We ran r²SCAN+rVV10 on one He atom in amorphous As2Se3 (at one cell's lowest site, centred 3.2 Å from the nearest atom of the undisturbed glass, closest contact He to As 3.24 Å, at rest) (remark: a learned potential made the glass) and found that its QTAIM charge of He is -0.02 e, its maximum displacement magnitude among the glass matrix atoms is 0.11 angstrom and its ΔE_strain of the amorphous host is 0.00 eV.